Calculated properties

step H2* + Br* → HBr* + H* on Mo(110) with a preadsorbed Br coverage of 3.6 nm⁻², in-plane cell area 1.12 nm² by optB88-vdW//rev-vdW-DF2 (remark: the same calculation in rev-vdW-DF2 missed its lab check on clean surfaces' barriers; no saddle was found on the path) → energy of the proposed path's top above the separately adsorbed reactants 1.87 eV, energy of the proposed path's top above the separately adsorbed products 0.50 eV